Calculated properties

At the LDA level, W substituting for Pt in PtN2 in Pa-3 (1 in 8) (remark: doubtful: it includes the strain energy of another functional's geometry) shows a substitution energy of 1.60 eV.